First-principles data

With rev-vdW-DF2, we obtain for rhombohedral ZnP2 (space group R3m, rhombohedral) (remark: without LO-TO splitting) a highest Γ-point phonon frequency of 390 cm-1. With LDA, we obtain for trigonal Li7Pt2 (space group P-31m, trigonal) (remark: without LO-TO splitting) a highest Γ-point phonon frequency of 470 cm-1. Calculations on hexagonal ordered Zr3Ge0.5Si0.5 (space group P-6m2, hexagonal) with PET-OMAD-S (machine-learned potential) (remark: without LO-TO splitting) yield a highest Γ-point phonon frequency of 287 cm-1. Calculations on BaMn2PBi (space group I4mm) with MACE-MPA-0 (machine-learned potential) (remark: not the ground state; without LO-TO splitting) yield a highest Γ-point phonon frequency of 309 cm-1.